At the r²SCAN level, hexagonal Mg14NbBi (P-6m2, hexagonal) shows an E_form of 0.0 eV per atom.

At the r²SCAN level, tetragonal Sc2ZrP2 (P4/mbm, tetragonal) shows an E_form of -1.3 eV per atom.

According to r²SCAN+rVV10, KTlB2Cl8 (R-3) has an E_form of -1.4 eV per atom.

At the r²SCAN level, orthorhombic BaRu2Ge2 (Fddd, orthorhombic) shows an E_form of -0.5 eV per atom.

According to r²SCAN+rVV10, rhombohedral Cs3Pm3PuS8 (R-3m, rhombohedral) has an E_form of -2.1 eV per atom.

According to r²SCAN, tetragonal La2Pt3AgGe4 (P-4m2, tetragonal) has an E_form of -0.9 eV per atom.

At the r²SCAN level, orthorhombic BaCoIn4 (Pmma, orthorhombic) shows an E_form of -0.3 eV per atom.

At the r²SCAN level, SrLaSn (P63/mmc) shows an E_form of -0.7 eV per atom.

According to r²SCAN+rVV10, C14H12N2O (P-1) has an E_form of -0.1 eV per atom.

According to r²SCAN, tetragonal KSrCu2F8 (I-4, tetragonal) has an E_form of -2.5 eV per atom.

At the r²SCAN level, tetragonal La2Au3GaAl4 (P-4m2, tetragonal) shows an E_form of -0.8 eV per atom.

At the r²SCAN level, Cu11Mg4O15 (Pm) shows an E_form of -1.3 eV per atom.

According to r²SCAN, Gd2Tl (P63/mmc) has an E_form of -0.4 eV per atom.

According to r²SCAN+rVV10, Ac6US12 (R-3) has an E_form of -2.3 eV per atom.

According to r²SCAN, tetragonal ZrPt6Zn (P4/mmm, tetragonal) has an E_form of -0.8 eV per atom.

According to r²SCAN, hexagonal TmZn3P3 (P63/mmc, hexagonal) has an E_form of -0.7 eV per atom.

At the r²SCAN level, tetragonal CaMnPdGe2 (I-4m2, tetragonal) shows an E_form of -0.6 eV per atom.

At the r²SCAN level, hexagonal SrNi4C (P6/mmm, hexagonal) shows an E_form of 0.0 eV per atom.

According to r²SCAN, orthorhombic ScNpO4 (Cmmm, orthorhombic) has an E_form of -3.5 eV per atom.

According to r²SCAN+rVV10, C13H17NO3 (Cc) has an E_form of -0.3 eV per atom.

According to r²SCAN+U+rVV10, Ag2CuBr6 (P21/c) has an E_form of -0.3 eV per atom.

According to r²SCAN, monoclinic Mo2NiPd8 (C2/m, monoclinic) has an E_form of 0.0 eV per atom.

According to r²SCAN, hexagonal CrNiSi (P-62m, hexagonal) has an E_form of -0.4 eV per atom.

According to r²SCAN+rVV10, orthorhombic Rb2Co3Se4 (Fmmm, orthorhombic) has an E_form of -0.6 eV per atom.